According to DFT-r2SCAN, an interstitial Mg atom (Mg_{i}) in beta-SiC (in the lowest form on its migration path) (remark: not checked against measurements) has a relaxation volume (charge +2, Fermi level at the valence band top) of 13.6 Å³ and a relaxation volume (charge +2, Fermi level at the conduction band bottom) of 12.7 Å³. At the DFT-r2SCAN level, an In substitutional (In_{Ta}) in cubic Ta [Im-3m, #229] (remark: the same calculation in PBEsol missed its lab check) shows a relaxation volume of 3.0 Å³, a slope of the formation energy with tensile biaxial strain in the (110) plane of -36 meV/% and a slope of the formation energy with tensile strain under uniaxial stress along [100] of -9 meV/%.